Simulation summary

[r2SCAN] InAc3N (space group Pm-3m, #221): density = 8.74 g/cm³, energy above competing phases = -81 meV/atom, cohesive energy = 4.40 eV/atom, states at Fermi level = 0.39 per eV per atom
[r2SCAN+rVV10] SnIBr (space group Pnma): density-of-states mass of the electrons = 1.519 mₑ, electron mass in the lightest direction = 0.25 mₑ, electron mass in the heaviest direction = 1.901 mₑ, electrons' distance to the next band at their edge = 0.14 eV, density-of-states mass of the holes = 2.468 mₑ, hole mass in the lightest direction = 1.149 mₑ
[PBEsol, from the optical spectrum] Ba2Sr2Tl (space group I4/mmm), wavelength: 555, thickness: 10: plasma energy of the free electrons = 2.21 eV
[r2SCAN+rVV10] PbBrCl3 (space group P-1, #2): static dielectric constant = 24.4